DFT results

Formula & Space group & System & Method & Result \\
\hline
MnPt$_{5}$P & P4/mmm, tetragonal & - & PBEsol+DMFT & largest screened d-shell local moment in the paramagnetic phase 4.118 μ_B; largest instantaneous d-electron local moment 4.202 μ_B \\
TaWV2Se8 & Imm2 & - & PBEsol+DMFT & largest screened d-shell local moment in the paramagnetic phase 0.622 μ_B; largest instantaneous d-electron local moment 1.891 μ_B \\
Mn$_{2}$CoSi & I4/mmm, tetragonal & - & PBEsol+DMFT & largest screened d-shell local moment in the paramagnetic phase 2.931 μ_B; largest instantaneous d-electron local moment 3.225 μ_B \\
BaMnGa$_{2}$Ge & P2/m, monoclinic & - & PBEsol+DMFT & largest screened d-shell local moment in the paramagnetic phase 0.376 μ_B; largest instantaneous d-electron local moment 1.998 μ_B \\
LaMn2Al2C & P4/mmm & neutral Al-on-Mn antisite, 24-atom cell & PBEsol+DMFT & largest screened d-shell local moment in the paramagnetic phase 1.120 μ_B; largest instantaneous d-electron local moment 2.212 μ_B \\
Ag$_{2}$Cu$_{3}$F$_{8}$ & C2/m, monoclinic & - & PBEsol+DMFT & largest screened d-shell local moment in the paramagnetic phase 0.969 μ_B; largest instantaneous d-electron local moment 0.986 μ_B \\
ZrNiCuAl & P-6m2 & Hf substituting for Zr (8-fold site), 1 in 8 & PBEsol+DMFT & largest screened d-shell local moment in the paramagnetic phase 0.067 μ_B; largest instantaneous d-electron local moment 1.010 μ_B \\
Ta2FeB2 & P4/mbm & Ga substituting for B, 1 in 12 & PBEsol+DMFT & largest screened d-shell local moment in the paramagnetic phase 1.663 μ_B; largest instantaneous d-electron local moment 2.185 μ_B \\
SrRhNiGa2 & I-4m2 & (100) surface, 6.2 Å film & PBEsol+DMFT & largest screened d-shell local moment in the paramagnetic phase 0.084 μ_B; largest instantaneous d-electron local moment 1.143 μ_B; quasi-particle mass in units of the bare band mass 1.144 \\
Pt3Al & I4/mcm & Pd substituting for Al, 25% Pd & PBEsol+DMFT & largest screened d-shell local moment in the paramagnetic phase 0.079 μ_B; largest instantaneous d-electron local moment 0.818 μ_B \\
MnTi3C2As2 & P3m1 & N substituting for C (next to 3 Mn and 3 Ti), 1 in 8 & PBEsol+DMFT & largest screened d-shell local moment in the paramagnetic phase 1.953 μ_B; largest instantaneous d-electron local moment 2.606 μ_B \\
Nb$_{6}$CuAs$_{2}$ & P$\bar{6}$2m, hexagonal & - & PBEsol+DMFT & largest screened d-shell local moment in the paramagnetic phase 0.164 μ_B; largest instantaneous d-electron local moment 1.748 μ_B; quasi-particle mass in units of the bare band mass 1.129 \\